Computed values

We ran PBEsol on r2SCAN+rVV10 geometries on perovskite BaTiO3 with 3 La for Ba and 3 Al for Ti in 8 formula units (one quasi-random cell, stress-free, space group Cm, pseudocubic axes a ≤ b ≤ c) (remark: not checked against measurements) and found that its average Born effective charge of O along the a axis is -2.89 e, its average Born dynamical charge of O along b is -2.95 e and its average dynamical effective charge of oxygen in the c direction is -2.95 e. We ran PBEsol on r2SCAN+rVV10 geometries on rock-salt CaO with 1 Sr for Ca in 16 formula units (stress-free, space group Im-3m, pseudocubic axes a ≤ b ≤ c) (remark: not checked against measurements) and found that its average Born effective charge of O along the a axis is -2.36 e, its average Born dynamical charge of O along b is -2.36 e and its average dynamical effective charge of oxygen in the c direction is -2.36 e.